First-principles data

crystal; system; functional; remark; result
isolated slab with 4 metal-atom layers built from bulk P42/nmc ZrO₂ in the (100) orientation; indices defined for lattice constants 3.6, 3.6, 5.2 Å, nothing adsorbed; one-shot HSE06 on r2SCAN+rVV10 orbitals and geometries; "not checked against measurements; the film left that phase as it relaxed, and what it became depends on the search; the k-mesh can miss a band edge"; "ionisation energy (mean of both faces) 6.89 eV; electron affinity (mean of both faces) 1.72 eV; calculated band gap (counting any surface states) 5.17 eV"
isolated slab with 5 metal-atom layers built from bulk P42/nmc Hf₀.₅Zr₀.₅O₂ in the (101) orientation; indexed on a 3.6 × 3.6 × 5.2 Å cell, Hf and Zr in alternate planes, with 1 × (3 O replaced by 2 N) on each face per 45 Å² cell; r2SCAN+rVV10; "the same calculation in HSE06 missed its lab check; it may have no barrier to the lower form; only metastable; the k-mesh can miss a band edge"; "ionisation energy (from the bulk band edge, face with the higher vacuum level) 7.84 eV; ionisation energy (from the bulk band edge, face with the lower vacuum level) 7.49 eV"
m-HfO₂ (001) slab in vacuum (P21/c, 6 cation layers); with 1 adsorbed NH₃ per face in a 26 Å² surface unit cell; HSE06 on r2SCAN+rVV10 geometries; "not checked against measurements; sensitive to the arrangement of H; the k-mesh can miss a band edge"; "ionisation energy (face with the higher vacuum level) 6.76 eV; ionisation energy (face with the lower vacuum level) 6.57 eV; electron affinity (face with the higher vacuum level) 1.49 eV; electron affinity (face with the lower vacuum level) 1.30 eV; calculated band gap (counting any surface states) 5.27 eV"